Computed values

| formula | space group | case | theory | remark | ¹⁷O nuclear quadrupole coupling e²Qq/h [MHz] | Voronoi atomic spin population ρ [electrons] |
|---|---|---|---|---|---|---|
| α-quartz SiO2 | P3221 | C on Si's site next to Ge on Si's site, charge -1, spin 1/2, about C1 symmetry, nucleus: O with 1 Si at 1.60 Å and 1 Ge at 1.81 Å, 1.81 Å from the atom with the most spin | r²SCAN on HSE06 geometries | this charge is never the stable one | -5.89 | 0.037 |
| monoclinic hafnium dioxide | P2_1/c, monoclinic | cobalt at an interstitial site, charge 0, spin 1/2, about C1 symmetry, nucleus: O with 1 Co at 2.16 Å and 4 Hf at 2.18 to 2.29 Å, 2.16 Å from the atom with the most spin | r²SCAN on HSE06 geometries | - | -1.46 | 0.038 |